Computed values

| crystal | space group | case | method | remark | E_surf [J m-2] |
|---|---|---|---|---|---|
| Ga3AlSb4 (102) | I-42m, no. 121 | - | r2SCAN | - | 0.59 |
| V6GeSi | Pm-3 | (211) surface | PBEsol | - | 2.64 |
| Cs8Hg7RuH8F48 (11-2) | P1, no. 1 | - | r2SCAN | - | 0.13 |
| FeNi5 | C2/m | (310) surface | r2SCAN | - | 2.16 |
| Ta2Nb3C4 (101) | C2/m, no. 12 | - | r2SCAN | - | 2.09 |
| Y18AgCu5Si6S42 (0001) | R3, no. 146 | - | r2SCAN | may be polar | 0.87 |
| LaGeBi | Cmcm | (021) surface | r2SCAN+rVV10 | - | 0.81 |
| C2ONSF (101) | Pca2_1, no. 29 | - | r2SCAN+rVV10 | - | 0.14 |
| Ca8Zn7SnO16 (001) | Cm, no. 8 | - | r2SCAN | may be polar | 0.88 |
| Sr3WO6 (010) | Cc, no. 9 | - | r2SCAN | - | 0.93 |
| PtCd2In | P63/mmc | (11-22) surface | RPBE | - | 0.56 |
| CaGa2O4 (011) | P2_1, no. 4 | - | r2SCAN | - | 1.14 |
| Co4RuAl (11-2) | C2/m, no. 12 | - | r2SCAN | - | 2.34 |
| CsLiUF8 (001) | I-4, no. 82 | - | r2SCAN | - | 0.23 |
| Ti5Sn2N3 (01-15) | R-3m, no. 166 | - | r2SCAN+rVV10 | - | 1.52 |
| FeB-type HfB (102) | Pnma, no. 62 | - | LDA | - | 2.78 |
| La11InGa20O48 (100) | F222, no. 22 | - | r2SCAN | - | 1.32 |
| ThNb2N4 (131) | Cmcm, no. 63 | - | r2SCAN | - | 1.38 |
| In2SnO5 | Pnma | (012) surface | r2SCAN | - | 1.07 |
| FeCoSi2 (011) | P2_1, no. 4 | - | r2SCAN | - | 2.23 |
| NdFeO3 (121) | Pnma, no. 62 | - | r2SCAN | - | 1.22 |
| V2SiO5 (011) | P-1, no. 2 | - | r2SCAN | - | 1.33 |
| Bi31FeO32Se16 (001) | P4mm, no. 99 | - | r2SCAN | may be polar | 0.64 |
| CoPt8 (110) | I4/mmm, no. 139 | - | r2SCAN | - | 1.99 |
| Sb4Se3S3 | P21/m | (001) surface | r2SCAN+rVV10 | - | 0.21 |
| ScBC (0001) | P6_3/mmc, no. 194 | - | r2SCAN | - | 2.35 |
| BiZrO4 (012) | P2/c, no. 13 | - | r2SCAN | perhaps lowered by a distortion | 0.73 |
| Hf2Fe3Si | P63/mmc | (11-20) surface | r2SCAN | - | 2.54 |
| AgSbN2 | I-42d | (103) surface | r2SCAN | - | 0.76 |
| SnN2 | Pa-3 | (210) surface | r2SCAN | - | 1.80 |
| Ag16MnGe7O24 (100) | P1, no. 1 | - | r2SCAN | - | 0.74 |
| B-Nb2O5 | C2/c | (001) surface | r2SCAN | - | 0.86 |